{"formula": "Rh5Cu", "sg": "C2/m", "case": "(110) surface, 13.6 Å film", "xc": "DFT-r2SCAN", "surface energy [J/m2]": 2.60}
{"formula": "Al2NP", "sg": "Pmn21", "case": "neutral N interstitial, 32-atom cell", "xc": "DFT-PBEsol", "computed gap between filled and empty levels [eV]": 0.000}
{"formula": "La2GaN3", "sg": "C2/c", "case": "(001) surface, 17.8 Å film", "xc": "HISS", "computed band gap [eV]": 2.95}
{"formula": "ordered OsSi0.5Ge0.5", "sg": "P21, No. 4", "xc": "DFT-HSE06", "mean distance from Ge to its 4 nearest neighbours [Å]": 2.454, "mean distance from Si to its 4 nearest neighbours [Å]": 2.405}
{"formula": "Ni7Sn", "sg": "Fm-3m, No. 225", "case": "neutral vacant Ni site (next to 12 Ni), simulation box of 32 atoms", "xc": "HISS", "net spin moment of the cell [μB]": 22.2, "largest spin moment on one atom [μB]": 0.986}
{"formula": "Mg2Zn4S5Te", "sg": "Cm, No. 8", "xc": "MACE-MPA-0 (machine-learned potential)", "formation energy [eV/atom]": -0.90}
{"formula": "Co5NiS8", "sg": "F-43m", "case": "Au substituting for Ni, 1 in 4", "xc": "PET-OMat-S (machine-learned potential)", "substitution energy [eV]": 1.24}
{"formula": "RhGa4", "sg": "P-421c", "xc": "MS-B86bl", "computed band gap [eV]": 0.00}
{"formula": "ScZr5Ru4", "sg": "P4/mmm, No. 123", "case": "Zr-site Na (site 3 of 3), 1 out of 20", "xc": "r2SCAN+SOC", "density of states within about 0.4 eV of the Fermi level [states/eV per atom]": 0.687}
{"formula": "MoVS3Se", "sg": "P1, No. 1", "case": "Mo-site Sb (next to 4 S and 2 Se), 1 out of 4", "xc": "r2SCAN+D3(BJ)", "density of states within about 0.4 eV of the Fermi level [states/eV per atom]": 0.502}
{"formula": "Pd4AuIn", "sg": "C2/m, No. 12", "xc": "DFT-HSE06", "remark": "doubtful: it includes the strain energy of another functional's geometry", "formation energy [eV/atom]": -0.46}
{"formula": "SrPt2ZnGe(100)", "sg": "I-4m2, No. 119", "case": "10.8 Å thin film", "xc": "BEEF-vdW", "work function [eV]": 4.04}
{"formula": "WVS4", "sg": "P-6m2, No. 187", "xc": "rev-vdW-DF2", "density of states within about 0.4 eV of the Fermi level [states/eV per atom]": 0.320, "spin polarisation near the Fermi level [%]": -17.07, "largest spin moment on one atom [μB]": 0.639}
{"formula": "NaAuC2(110)", "sg": "P4/mmm, No. 123", "case": "10.5 Å thin film", "xc": "TASK", "ionization energy [eV]": 5.47}
{"formula": "ordered MgGa0.5AlIn0.5O4", "sg": "Cm, No. 8", "xc": "DFT (LDA)", "computed band gap [eV]": 2.53}
{"formula": "Pd3In", "sg": "Pmmn", "xc": "DFT-PBEsol", "density of states within about 0.2 eV of the Fermi level [states/eV per atom]": 0.428, "shear modulus (Hill average) [GPa]": 46.20, "Young's modulus (Hill average) [GPa]": 127.3, "Poisson's ratio (Hill average)": 0.377, "longitudinal speed of sound in a polycrystal [km/s]": 4.512, "transverse speed of sound in a polycrystal [km/s]": 2.003}
{"formula": "NbRh3(111)", "sg": "Pm-3m, No. 221", "case": "11.1 Å thin film", "xc": "r2SCAN+SOC", "work function [eV]": 4.95}
{"formula": "NbMoO4(100)", "sg": "I-4m2, No. 119", "case": "7.9 Å thin film", "xc": "HSE12s+SOC", "density of states within about 0.2 eV of the Fermi level [states/eV per atom]": 0.195}
{"formula": "SrCaPtAu", "sg": "F-43m, No. 216", "xc": "DFT-PBEsol", "elastic constant C44 [GPa]": 23.52, "Poisson's ratio (Hill average)": 0.330, "longitudinal speed of sound in a polycrystal [km/s]": 3.140, "transverse speed of sound in a polycrystal [km/s]": 1.581, "elastic Debye temperature [K]": 184.8}
{"formula": "Pd5Au7", "case": "(100) film, about 13 Å thick ({10-12} on the underlying hexagonal axes), with Ni for the outermost Au", "xc": "DFT-r2SCAN", "density of states within about 0.2 eV of the Fermi level [states/eV per atom]": 0.579, "spin polarisation near the Fermi level [%]": -23.51, "largest spin moment on one atom [μB]": 1.203}
{"formula": "SnGe5Se3Te3", "sg": "Cm, No. 8", "case": "Ge-site In (site 2 of 5), doped with 6.67% indium", "xc": "DFT-HSE06", "computed widest gap near the Fermi level [eV]": 0.301, "computed gap between filled and empty levels [eV]": 0.000}
{"formula": "SrSbAsO6", "sg": "P312", "case": "(11-20) surface, 10.2 Å film", "xc": "PBEsol+D3(BJ)", "electron affinity [eV]": 4.61}
{"formula": "rutile-type SiO2", "xc": "DFT-PBEsol", "mean electronic relative permittivity": 3.466, "long-wavelength refractive index (mean over directions)": 1.862, "birefringence (extraordinary less ordinary index)": 0.048, "measured": "refractive index = 1.81 (stishovite, at 589 nm, mean index), size of the birefringence = 0.027 (stishovite, at 589 nm, uniaxial positive); SiO2 (amorphous): electronic permittivity = 2.13 (293 K, square of refractive index)"}
{"formula": "MnNi5", "case": "(10-10)-oriented film, thickness ≈ 7 Å, indexed as {11-20} in the underlying hexagonal cell, Pt substituted for the outermost Ni", "xc": "DFT-PBEsol", "density of states within about 0.2 eV of the Fermi level [states/eV per atom]": 1.590, "spin polarisation near the Fermi level [%]": -17.08, "largest spin moment on one atom [μB]": 3.106}
{"formula": "Rh2Pt3", "sg": "I4/mmm", "xc": "AM05", "density of states within about 0.2 eV of the Fermi level [states/eV per atom]": 1.817}
{"formula": "B4PAs2Sb", "sg": "Cm, No. 8", "case": "neutral vacant B site (next to 1 As, 2 P and 1 Sb), simulation box of 48 atoms", "xc": "DFT-r2SCAN", "mean outward shift of the defect site's first shell of neighbours [Å]": -0.041, "largest shift of a host atom [Å]": 0.371}
{"formula": "Al2GeS", "sg": "I-42d", "case": "(110) surface, 9.9 Å film", "xc": "DFT (LDA)", "electron affinity [eV]": 4.61}
{"formula": "Sc4AlInN6", "sg": "Cmmm, No. 65", "xc": "DFT-PBEsol", "remark": "doubtful", "mean electron effective mass [m_e]": 0.24}
{"formula": "YRh2Ga2(100)", "sg": "P4/nmm, No. 129", "case": "6.3 Å thin film", "xc": "DFT-HSE06", "computed band gap [eV]": 0.00}
{"formula": "Nb6RhAu", "sg": "Pm-3, No. 200", "case": "Au-site Pd, 1 out of 4", "xc": "DFT-r2SCAN", "substitution energy [eV]": -0.14}
{"formula": "Nb5Fe4Si4", "sg": "I4/m, No. 87", "case": "neutral Fe on the Si site, simulation box of 26 atoms", "xc": "TM", "density of states within about 0.4 eV of the Fermi level [states/eV per atom]": 0.822, "spin polarisation near the Fermi level [%]": -12.21, "net spin moment of the cell [μB]": 14.07, "largest spin moment on one atom [μB]": 1.769}
{"formula": "AlBN2(010)", "sg": "Pc, No. 7", "case": "5.6 Å thin film", "xc": "TM", "remark": "doubtful: it includes the strain energy of another functional's geometry", "surface energy [J/m2]": 2.47}